compound, space group, method, result
YNi2In, R-3m, BLYP, density of states within about 0.2 eV of the Fermi level 0.653 states/eV per atom; mean Fermi velocity 4.804 10⁵ m/s
HfZr₂VN₂, No. 38, r2SCAN, calculated band gap 0.0 eV